First-principles data

Q: What does r²SCAN give for a Si•(O₂Si) dangling bond near the Si(110)/SiO2 boundary (z = 1.4 Å into amorphous SiO2, with z = 0 at interface 1) (remark: one site in one model; one charge is only metastable; the same calculation in HSE06 missed its lab check)?
A: The transition level above valence band of Si (0/-1) is 1.25 eV.

Q: What does r²SCAN give for an isolated 1.09 nm thick (112) slab of TaP (tantalum phosphide) (#109) (asymmetric slab of 10 atomic layers, Ta-terminated top surface) (remark: magnetic here, unlike the bulk, perhaps spuriously)?
A: The relaxed interlayer spacing (layers 1 and 2 from the top, negative as they have swapped) is -0.055 Å, the relaxed interlayer spacing (layers 2 and 3 from the top) is 1.971 Å and the relaxed interlayer spacing (layers 3 and 4 from the top) is 0.466 Å.

Q: What does DD-r2SCAN give for Os on Al's site in α-Al2O3 (R-3c) (net spin 1 μB at charge -4 and 2 μB at charge -5, in a metastable form at charge -4) (remark: one charge is never the lowest (negative U); the same atoms are lower as another defect; an unsure charge correction)?
A: The mass-weighted displacement ΔQ between the charge states (-4/-5) is 4.30 amu^½ Å and the largest displacement of an atom between the charge states (-4/-5) is 0.27 Å.

Q: What does PBEsol + harmonic transition-state theory on rescaled r2SCAN geometries and vibrations give for interstitial I diffusion in Ir (#225) (via kick-out of Ir by I, p(I2) = 1 bar, assuming the dilute limit and no compound formation) (remark: not checked against measurements; the small cell strains the interstitial, raising its energy; the small cell strains the saddle, raising its energy)?
A: The log10 of the permeability in atoms/(m s) (100 °C) is -177.2, the log10 of the permeability in atoms/(m s) (400 °C) is -90.4 and the log10 of the permeability in atoms/(m s) (800 °C) is -50.2.

Q: What does rev-vdW-DF2 give for single Hf atom on freestanding pristine monolayer 1H-TaS2 (at the saddle point for penetration through the sheet)?
A: The distance from the sheet's mid-plane is 0.51 Å, the Bader charge of Hf is 1.68 e, the Hirshfeld moment of Hf is 0.00 μB, the net spin moment is 0 μB, the shortest Hf-S distance is 2.35 Å and the shortest Hf-Ta distance is 2.82 Å.

Q: What does rev-vdW-DF2 give for Pd on Mo's site in free-standing monolayer 2H-MoS2 (remark: such values missed their lab check)?
A: The transition level above valence band (+2/+1) is -0.64 eV, the transition level below conduction band (+2/+1) is 2.37 eV, the transition level relative to the vacuum level (+2/+1) is -6.80 eV, the transition level above valence band (+1/0) is 0.40 eV, the transition level below conduction band (+1/0) is 1.33 eV and the transition level relative to the vacuum level (+1/0) is -5.76 eV.

Task: estimate the RPBE//rev-vdW-DF2 result for the reaction SiHI* → SiH* + I* on Si-terminated Mo3Si(110) (remark: not checked against measurements).
Answer: reaction energy (each species adsorbed separately) -0.19 eV

Task: estimate the ωB97M-V//ωB97X-D3(BJ) result for the gas-phase dissociative ionization e⁻ + Si(OH)(OMe)3 → Si(OH)(OMe)2⁺ + OCH3 + 2 e⁻ (remark: not checked against measurements).
Answer: thermochemical threshold energy at 0 K 11.49 eV

Q: What does r²SCAN give for m-phase Hf0.5Zr0.5O2 with P21/c symmetry (polar-phase (011) in-plane lattice, ε∥ = 0%, this phase in its lowest-energy epitaxial orientation, single quasirandom Hf16Zr16O64 supercell) (remark: not checked against measurements)?
A: The shortest edge of the pseudocubic cell is 5.109 Å, the middle edge of the pseudocubic cell is 5.267 Å and the longest edge of the pseudocubic cell is 5.418 Å.

Task: estimate the HSE06 ΔSCF on r2SCAN geometries result for a Ga atom (with a share of the trapped electrons; neighbours O at 1.84, 1.91 and 1.95 Å; nearest metal In at 2.92 Å; 2.02 Å from the defect) at an O vacancy (charge 0; the missing O was bonded to 1 In and 2 Ga; nearest metals Ga at 2.0 Å, In at 2.1 Å, Ga at 2.3 Å, In at 2.4 Å and In at 3.2 Å) in amorphous In-Ga oxide (In:Ga = 2:1) (remark: not checked against measurements; a learned potential made the glass).
Answer: core-level Ga 2p binding-energy shift (relative to its element's mean in the defect-free film) -0.29 eV

Q: What does rev-vdW-DF2 with HSE06 band edges give for interstitial F in ZnTe (F-43m) (with the pure elements as reservoirs) (remark: a lower state may be missing; not checked against measurements)?
A: The formation energy with Fermi level in mid gap is -2.45 eV and the most stable charge with Fermi level in mid gap is -1 e.

Q: What does r²SCAN give for an O atom (neighbours Zn at 2.03 Å (which has 4 O), In at 2.12 Å (6 O), In at 2.26 Å (6 O), In at 2.42 Å (5 O); 3.22 Å from the defect) at interstitial H (charge -1; as H on metal; nearest metals In at 1.8 Å, Zn at 1.9 Å, Zn at 2.1 Å, Zn at 2.3 Å and In at 3.2 Å) in amorphous InGaZnO4 cooled from the melt at 3 K/ps (remark: not checked against measurements; a learned potential made the glass; usually not the lowest form at this charge; includes a lasting rearrangement of the glass; without the cell's charged background, about 0.2 eV higher per unit of positive charge; with the core hole its sign may differ)?
A: The initial-state O 1s binding-energy shift (relative to its element's mean in the defect-free film) is 0.13 eV and the initial-state O 1s binding-energy shift (relative to the same atom without the defect) is 0.56 eV.